DFT results

| formula | space group | functional | density [g/cm³] | mean distance to the nearest neighbour [Å] | lattice constant a [Å] | lattice constant b [Å] | lattice constant c [Å] | β of the conventional cell [°] |
|---|---|---|---|---|---|---|---|---|
| ordered ScAl0.5In1.5Se3 | Cm, no. 8 | GGA-PBEsol | 5.424 | 2.741 | 6.591 | 11.42 | 7.922 | 106.1 |